Computed values

When an O atom (bonded to 1 Ga and 3 Zn; 2.69 Å from the defect) at an O vacancy holding two H (charge 0; as two H on metals; the missing O was bonded to 2 In and 1 Zn; nearest metals In at 2.0 Å, In at 2.1 Å, Zn at 2.2 Å, Ga at 2.9 Å and Zn at 3.3 Å) in a-InGaZnO₄ (cooling rate 3 K/ps) is calculated with HSE06 on r²SCAN geometries (remark: such values missed their lab check; a learned potential made the glass), the ¹⁷O quadrupole coupling C_Q (eQV_zz/h) is 2.69 MHz.